First-principles data

isolated Si adatom on Ag(110)
functional: r2SCAN+rVV10
d_TS(ad–Ag), shortest, lowest-barrier hop: 2.42 Å
vertical distance above the clean surface's outermost atom at the saddle of the minimum-barrier hop: 0.90 Å
q_Bader at the saddle point of the easiest hop: 0.21 e
absolute Hirshfeld spin moment of the adatom at the saddle point of the easiest hop: 0.00 μ_B